{"formula": "BC₃N", "sg": "R3m", "case": "(0001) surface", "xc": "r²SCAN", "remark": "may be polar", "surface energy [J/m^2]": 5.31}